First-principles data

Q: What does DFT-HSE06 give for Cs₃NpS₈Sc₃ (space group R3̄m, no. 166)?
A: The theoretical Eg (direct) is 2.86 eV.

Q: What does DFT-HSE06 give for C20H10La2O18 (space group P-1)?
A: The theoretical Eg (direct) is 3.82 eV and the theoretical energy gap including spin-orbit interaction is 3.82 eV.

Q: What does DFT-HSE06 give for VPO₄·H₂O (space group C2/c, no. 15)?
A: The theoretical Eg (direct) is 3.38 eV.

Task: estimate the DFT-HSE06 result for As₂BaLaS₆ (space group P2₁/c, no. 14).
Answer: theoretical Eg (direct) 2.84 eV and theoretical energy gap including spin-orbit interaction 2.34 eV

Q: What does DFT-HSE06 give for AgF₆FeK₂ (space group Fm3̄m, no. 225)?
A: The theoretical Eg (direct) is 3.31 eV.

Task: estimate the DFT-HSE06 result for O₁₂P₃SbTi (space group R3c, no. 161).
Answer: theoretical Eg (direct) 4.52 eV, theoretical energy gap including spin-orbit interaction 4.53 eV and theoretical minimum direct band gap with spin-orbit coupling 4.53 eV

Task: estimate the r²SCAN+rVV10 result for Ba₈ClSb₅ (space group I4̄, no. 82).
Answer: theoretical Eg (direct) 1.16 eV and theoretical energy gap including spin-orbit interaction 1.01 eV

Q: What does DFT-HSE06 give for CsNaH2 (space group P4/nmm)?
A: The theoretical Eg (direct) is 4.05 eV and the theoretical energy gap including spin-orbit interaction is 3.69 eV.

Task: estimate the DFT-HSE06 result for SSeTl (space group C2, no. 5).
Answer: theoretical Eg (direct) 1.67 eV, theoretical energy gap including spin-orbit interaction 1.24 eV and theoretical minimum direct band gap with spin-orbit coupling 1.50 eV

Task: estimate the DFT-HSE06 result for ClCs₂F₅Tc (space group I4mm, no. 107).
Answer: theoretical Eg (direct) 4.24 eV

Q: What does r²SCAN+U give for BaFeLaO₄ (space group I4mm, no. 107)?
A: The theoretical Eg (direct) is 2.57 eV.

Task: estimate the r²SCAN+U result for Ba₆Mn₂Na₂O₁₇Ta₂ (space group P3̄m1, no. 164).
Answer: theoretical Eg (direct) 2.28 eV and theoretical energy gap including spin-orbit interaction 2.18 eV

Task: estimate the DFT-HSE06 result for Cu₂S₂SeTe (space group Cmc2₁, no. 36).
Answer: theoretical Eg (direct) 0.98 eV, theoretical energy gap including spin-orbit interaction 0.86 eV and theoretical minimum direct band gap with spin-orbit coupling 0.95 eV

Task: estimate the DFT-HSE06 result for EuSbO2Br (space group Cmcm).
Answer: theoretical Eg (direct) 2.34 eV

Task: estimate the DFT-HSE06 result for C20H20Br4O8 (space group P-1).
Answer: theoretical Eg (direct) 2.25 eV and theoretical energy gap including spin-orbit interaction 2.25 eV

Task: estimate the DFT-r2SCAN result for Cs2NaVH6 (space group P-3m1).
Answer: theoretical Eg (direct) 1.02 eV

Task: estimate the DFT-HSE06 result for O₆ReSr₂Y (space group P2₁/c, no. 14).
Answer: theoretical Eg (direct) 1.43 eV

Task: estimate the DFT-HSE06 result for Mg2NbBO6 (space group Pnma).
Answer: theoretical Eg (direct) 5.47 eV and theoretical energy gap including spin-orbit interaction 5.33 eV

Task: estimate the DFT-HSE06 result for Sc3O2F5 (space group Pnma).
Answer: theoretical Eg (direct) 6.86 eV and theoretical energy gap including spin-orbit interaction 6.80 eV

Q: What does r²SCAN+rVV10 give for AgPS₅Ti (space group P1̄, no. 2)?
A: The theoretical Eg (direct) is 1.06 eV.

Q: What does DFT-HSE06 give for CdClO₄Tc (space group C2/m, no. 12)?
A: The theoretical Eg (direct) is 3.54 eV and the theoretical energy gap including spin-orbit interaction is 3.52 eV.

Task: estimate the DFT-HSE06 result for In₂Na₃NiO₆ (space group C2/m, no. 12).
Answer: theoretical Eg (direct) 2.20 eV

Q: What does DFT-HSE06 give for SSe₂SiTl₂ (space group C2/m, no. 12)?
A: The theoretical Eg (direct) is 2.21 eV, the theoretical energy gap including spin-orbit interaction is 2.02 eV and the theoretical minimum direct band gap with spin-orbit coupling is 2.04 eV.

Task: estimate the DFT-HSE06 result for CrO₅Se (space group P1̄, no. 2).
Answer: theoretical Eg (direct) 1.07 eV